compound	symmetry	case	method	work function [eV]
Hf5Si3	P63/mcm	(10-10)-oriented surface, top layer Hf, then Hf and Si	r2SCAN	3.64